| formula | symmetry | theory | calculated bandgap [eV] |
|---|---|---|---|
| HfNb2Cr2N5 | No. 44 | hybrid DFT (HSE06) | 0.00 |